According to LDA, AlIn2N6Sc3 [No. 12] has a lattice parameter along the a axis of 16.32 Å, a lattice constant b of 3.163 Å, a lattice parameter c of 5.364 Å and a conventional unit cell angle β of 108.5 °.